Computed values

| Formula | Space group | Theory | Volume [Å3/atom] |
|---|---|---|---|
| Si2C5 | Pna21, no. 33 | r²SCAN | 12 |